Calculations on an O atom (bonded to 3 In and 1 Ga; 3.51 Å from the defect) at interstitial H (charge -1; as a hydroxyl; nearest metals Ga at 2.5 Å, In at 2.7 Å, Ga at 2.7 Å, In at 2.9 Å and Ga at 3.1 Å) in amorphous In-Ga-Zn oxide (In:Ga:Zn = 3:1:1) with r²SCAN (remark: not checked against measurements; a learned potential made the glass; it may ionize in a larger cell; metals trap two of the electrons, and in HSE06 such forms are almost never as stable as charge +1; includes a lasting rearrangement of the glass; without the cell's charged background, about 0.2 eV higher per unit of positive charge; with the core hole its sign may differ) yield an O 1s BE shift (initial state only) vs. mean O BE of the defect-free film of 0.14 eV and an O 1s binding energy shift in the initial-state approximation, relative to the same atom without the defect of -0.12 eV.